Simulation summary

| crystal | space group | theory | average volume per atom [Å³/atom] |
|---|---|---|---|
| Ga3CuP2Te2 | P-4m2, #115 | PET-MAD-S 1.6+D3(BJ) (machine-learned potential) | 23.2 |